{"compound": "Heusler VRu2Ga", "system": "point defect Fe_Ru, 1 out of 16", "method": "AM05", "density of states within about 0.4 eV of the Fermi level [states/eV per atom]": 0.339}
{"compound": "orthorhombic Hf3Se", "space_group": "Cmcm", "system": "point defect Nb_Hf (15-fold site), 1 out of 18", "method": "optB88-vdW", "density of states within about 0.4 eV of the Fermi level [states/eV per atom]": 0.673}
{"compound": "monoclinic WAl3", "space_group": "C2/m", "system": "neutral point defect H_i, 32-atom supercell", "method": "r2SCAN+D3(BJ)-ATM+SOC", "density of states within about 0.4 eV of the Fermi level [states/eV per atom]": 0.182}
{"compound": "monoclinic Au4Ag", "space_group": "C2/m", "system": "point defect Cd_Au, 1 out of 24", "method": "DFT (PBEsol)", "density of states within about 0.4 eV of the Fermi level [states/eV per atom]": 0.275}
{"compound": "rhombohedral Sc2Fe3Ir", "space_group": "R-3m", "method": "DFT-LDA", "density of states within about 0.4 eV of the Fermi level [states/eV per atom]": 0.919, "spin polarisation near the Fermi level [%]": -12.81, "largest spin moment on one atom [μB]": 2.038}
{"compound": "tetragonal HfPdCu", "space_group": "P4/nmm", "system": "point defect Ag_Pd, 1 out of 8", "method": "HSE06 hybrid DFT", "density of states within about 0.4 eV of the Fermi level [states/eV per atom]": 0.248}
{"compound": "hexagonal CoAl6Si2", "space_group": "P-62m", "method": "MN12-SX", "density of states within about 0.4 eV of the Fermi level [states/eV per atom]": 0.188}
{"compound": "tetragonal Sc3Pd12Sn", "space_group": "P4/mmm", "method": "TM", "density of states within about 0.4 eV of the Fermi level [states/eV per atom]": 0.635}